BaNiO2 (space group Cmcm, orthorhombic)
functional: r²SCAN+U
modulus of rigidity (G): 31 GPa
Young's modulus: 83 GPa

GdFeNi4 (space group Cmmm, orthorhombic)
functional: r2SCAN
volume per atom: 14 Å³/atom

NbMoB (space group Cmcm, orthorhombic), (151) slab
functional: PBEsol
surface energy per unit area: 3.4 J m⁻²

K2TeS3 (space group P-3, trigonal), (10-12) slab
functional: r²SCAN+rVV10
remark: perhaps lowered by a distortion
surface energy per unit area: 0.3 J m⁻²

MgSiO3 (space group Pbcn, orthorhombic), interstitial magnesium
functional: r²SCAN, against HSE06's band edges
donor level below the CBM: 1.63 eV
deepest defect level measured from the nearest band edge: 1.63 eV

Ag3Hg2In3Te8 (space group P-4, tetragonal)
functional: QSGW
calculated VBM–CBM gap: 0.9 eV

ZnP (space group Pbca, orthorhombic)
functional: r²SCAN+rVV10
elongation of the equilibrium morphology: 1.068
flatness of the Wulff polyhedron: 1.09
dominant facet family's share of the equilibrium crystal shape (ECS) area: 63 %
area-weighted mean surface energy from the Wulff construction: 0.87 J m⁻²
formation energy E_f of 5 nm NPs: -0.130 eV per atom
sphericity of the Wulff shape: 0.93

Bi2GeTe4 (space group R-3m, rhombohedral)
functional: r²SCAN+rVV10
modulus of rigidity (G): 22 GPa
Young's modulus: 54 GPa